Calculated properties

* pristine Cu(110) after an uptake of 2.8 Cl atoms nm⁻², recoil ejection of Cl from the surface, kick along the outward normal to the Cl atom, which has 2 Cl-Cu bonds to the surface and is outermost, 0.72 nm² cell at 0 K: r2SCAN molecular dynamics (remark: not checked against measurements) outward E_kin of Cl after escape (estimate for 4.061 eV recoil) 0.16 eV, outward E_kin of Cl after escape (estimate for 5.519 eV recoil) 1.66 eV